Calculated properties

Compound	System	Method	Remark	Thermochemical threshold energy at 0 K [eV]
gas-phase dissociative electron attachment e⁻ + Rh(hfac)(CO)2 → Rh(hfac)(CO)⁻ + CO	hfac: hexafluoroacetylacetonato	B2GP-PLYP-D3(BJ)//ωB97X-D3(BJ)	not checked against measurements	-0.17
electron-induced dipolar dissociation of gaseous C2F5Cl into CF2Cl⁺ and CF3⁻	parent molecule: chloropentafluoroethane	B2GP-PLYP-D3(BJ)//ωB97X-D3(BJ)	not checked against measurements	10.67
gas-phase dissociative electron attachment e⁻ + Ti(MeCp)Cl3 → TiCl3 + MeCp⁻	-	PBE0-D3(BJ)//ωB97X-D3(BJ)	not checked against measurements	1.56
electron-induced loss of a singly charged oxygen cation from gas-phase TeOCl2 leaving neutral TeCl2 and 2 free electrons	-	r2SCAN-D4//ωB97X-D3(BJ)	not checked against measurements	17.65
electron-induced loss of a singly charged chlorine cation from gas-phase NiClBr leaving neutral NiBr and 2 free electrons	-	ωB97M-V//ωB97X-D3(BJ)	not checked against measurements	16.63
the gas-phase dissociative ionization e⁻ + Ga(acac) → Ga + acac⁺ (rearranged) + 2 e⁻	acac: acetylacetonato	B2GP-PLYP-D3(BJ)//ωB97X-D3(BJ)	not checked against measurements	12.80
the gas-phase ion-pair formation e⁻ + CoMe(CO)4 → CoMe(CO)3⁻ + CO⁺ + e⁻	-	ωB97M-V//ωB97X-D3(BJ)	not checked against measurements; the double hybrid and the other functionals disagree	13.81
electron-induced dipolar dissociation of gaseous SnOBr2 into Br⁻ and rearranged SnOBr⁺	-	PBE0-D3(BJ)//ωB97X-D3(BJ)	not checked against measurements	7.40
gas-phase dissociative electron attachment e⁻ + TaCl(OMe) → Ta(OMe)⁻ + Cl	-	PBE0-D3(BJ)//ωB97X-D3(BJ)	not checked against measurements; a ground state's spin is unsure	5.00
electron-induced loss of a singly charged hydrogen cation from gas-phase GaH2(OH) leaving neutral GaH(OH) and 2 free electrons	-	ωB97M-V//ωB97X-D3(BJ)	not checked against measurements	16.79
gas-phase dissociative electron attachment e⁻ + Ti(OiPr)2 → Ti(OiPr) + OiPr⁻	-	r2SCAN-D4//ωB97X-D3(BJ)	not checked against measurements; a ground state's spin is unsure	3.23
electron-induced loss of a singly charged hydrogen cation from gas-phase GeHF leaving neutral GeF and 2 free electrons	-	B2GP-PLYP-D3(BJ)//ωB97X-D3(BJ)	not checked against measurements	16.32
gas-phase dissociative electron attachment e⁻ + HtBu-amd → CH3C(NH)NC(CH3)3⁻ + tBu	parent molecule: N,N'-di-tert-butylacetamidine	ωB97M-V//ωB97X-D3(BJ)	not checked against measurements	1.23
the gas-phase dissociative ionization e⁻ + tBu-amd → (CH3)3CNCNC(CH3)3 + CH3⁺ + 2 e⁻	parent molecule: the neutral radical of the N,N'-di-tert-butylacetamidinato ligand	B2GP-PLYP-D3(BJ)//ωB97X-D3(BJ)	not checked against measurements	10.13
dipolar dissociation (DD) channel e⁻ + BClBr2 → Br⁻ + [BClBr]⁺ + e⁻ (gas phase)	-	B2GP-PLYP-D3(BJ)//ωB97X-D3(BJ)	not checked against measurements	8.15
the gas-phase dissociative electron attachment e⁻ + c-C3F6O → C3F5O⁻ (SMILES FC(F)(F)[C]1OC1(F)F) + F	parent molecule: hexafluoropropylene oxide	PBE0-D3(BJ)//ωB97X-D3(BJ)	not checked against measurements	2.52